First-principles data

## Pd2Ca2Si (Fdd2, orthorhombic), neutral Si monovacancy, 30 atoms per supercell, pure elements as reference
HSE06 results
remark: doubtful: it includes the strain energy of another functional's geometry
formation energy: 2.4 eV

## ruthenium tribromide (RuBr3) (P63/mcm, hexagonal), neutral Br monovacancy, Ru-rich environment, 24 atoms per supercell
BEEF-vdW results
remark: doubtful: it includes the strain energy of another functional's geometry
formation energy: 1.3 eV

## HgRbCsTe (F-43m, cubic), neutral Rb monovacancy, 32 atoms per supercell, pure elements as reference
HSE06 results
remark: doubtful: it includes the strain energy of another functional's geometry
formation energy: 2.4 eV

## Li2CaGe (Fm-3m), neutral Li vacancy, 64-atom cell, from the pure elements
optB86b-vdW results
remark: doubtful: it includes the strain energy of another functional's geometry
formation energy: -0.3 eV

## ScFe2SnO6 (R3), neutral Fe-on-Sc antisite, 40-atom cell, from the pure elements
r²SCAN results
remark: doubtful: the reference from which the result counts may be unsound
formation energy: 5.1 eV

## Ga2Mg3Ba (P-1, triclinic), neutral Ba monovacancy, 36 atoms per supercell, pure elements as reference
HSE06 results
remark: doubtful: it includes the strain energy of another functional's geometry
formation energy: 3.3 eV

## SnRh3 (P63/mmc, hexagonal), neutral Sn-on-Rh antisite, Sn-rich environment, 24 atoms per supercell
HSE06 results
remark: doubtful: it includes the strain energy of another functional's geometry
formation energy: -0.7 eV

## Rh2PtAl (I-4m2), neutral Al-on-Pt antisite, 32-atom cell, from the pure elements
LAK results
remark: doubtful: it includes the strain energy of another functional's geometry
formation energy: -1.3 eV